HSE06 hybrid DFT gives H in an interstitial position in monoclinic ZrO2 (charge 0, spin 1/2, about C1 symmetry, nucleus: Zr with 7 O at 2.05 to 2.30 Å, 5.71 Å from the atom with the most spin) (remark: hardly checked against measurements for such a metal; this charge is never the stable one; much of the isotropic part may be the PAW potential's error; the isotropic part is numerically unsure by about 3 MHz; the orbital term is left out, and may be large; the isotropic part lacks core polarization) a smallest-magnitude principal value of the ⁹¹Zr hyperfine tensor of -5.23 MHz, a ⁹¹Zr principal hyperfine coupling constant of intermediate magnitude of -6.21 MHz and a ⁹¹Zr principal hyperfine coupling constant of largest magnitude of -6.62 MHz.